First-principles data

According to r²SCAN+rVV10, the CuZn(110)/boron nitride (0001) (layered boron nitride structure) interface (remark: this method failed its lab check) has a work of separation (WoS) of 0.38 J/m2, a work of adhesion (lesser of the work of separation and twice the metal surface energy) of 0.38 J/m2 and a contact angle θ of 140 degrees. At the r²SCAN+rVV10 level, Bi(0001) on BP(110) (zinc blende structure) (remark: this method failed its lab check) shows a work of separation (WoS) of 0.62 J/m2, a work of adhesion (lesser of the work of separation and twice the metal surface energy) of 0.62 J/m2 and a contact angle θ of 11 degrees. At the r²SCAN+rVV10 level, I41/amd Sn(101) on Fm-3m ScS(100) shows a work of interfacial separation of 0.94 J/m2, a shortest nearest-neighbour distance across the interface of 2.96 Å and a contact potential difference Φ(Sn) − Φ(ScS) of 1.35 eV. At the r²SCAN+rVV10 level, a LaCuO$_{2}$(01-12)/AlGaAs$_{2}$(001) [zincblende (100)] junction shows a work of interfacial separation of 0.73 J/m2, a shortest nearest-neighbour distance across the interface of 1.88 Å and a dipole-induced potential shift at the interface of -1.30 eV. At the r²SCAN+rVV10 level, a ruthenium diphosphide (101)/LaCuO$_{2}$(01-12) junction shows a work of interfacial separation of 1.47 J/m2, a shortest nearest-neighbour distance across the interface of 1.67 Å and a dipole-induced potential shift at the interface of 2.03 eV. At the r²SCAN+rVV10 level, a calcium peroxide (001)/magnesium fluoride (100) junction shows a work of interfacial separation of 0.25 J/m2, a shortest nearest-neighbour distance across the interface of 2.52 Å and a dipole-induced potential shift at the interface of -0.08 eV. According to r²SCAN+rVV10, bilayer NiO2 has an interlayer separation energy of 0.33 J/m2, a tangential interface stiffness (K$_{t}$) of 26.4 GPa/nm and a vertical distance between the layers' facing surface atoms of 2.486 Å. At the r²SCAN+rVV10 level, a Ta$_{5}$Ge$_{3}$(110)/tetragonal hafnium oxide (100) junction (remark: this method failed a lab check: work of separation) shows a work of interfacial separation of 2.51 J/m2. According to r²SCAN+rVV10, a triiron silicide (110)/aluminum antimonide (110) junction (remark: this method failed a lab check: work of separation) has a work of interfacial separation of 1.85 J/m2. According to r²SCAN+rVV10, P63/mmc Ti(0001) on R3m Sb2TeSe2(0001) (remark: this method failed a lab check: work of separation) has a work of interfacial separation of 2.56 J/m2. According to r²SCAN+rVV10, P21212 Pd7Se4(100) on P4/nmm SnO(001) (remark: this method failed a lab check: work of separation) has a work of interfacial separation of 1.39 J/m2. According to r²SCAN+rVV10, a nickel nitride (0001)/thallium indium disulfide (0001) junction (remark: this method failed a lab check: work of separation) has a work of interfacial separation of 0.98 J/m2.